Calculated properties

Crystal, Functional, Remark, Rate per path of exchange with a surface atom (25 °C) [s⁻¹], Rate per path of exchange with a surface atom (100 °C) [s⁻¹], Rate per path of exchange with a surface atom (250 °C) [s⁻¹], Rate per path of exchange with a surface atom (400 °C) [s⁻¹]
single adatom of Mo on Cu(100) with one quarter of its top-layer sites taken by Pt, transition-state theory on RPBE with r2SCAN+rVV10's prefactor, "not checked against measurements; functionals disagree on its spin; the added element's arrangement is assumed; the prefactor is assumed, and may be tenfold off", 320, 32000, 6.1e+06, 1.1e+08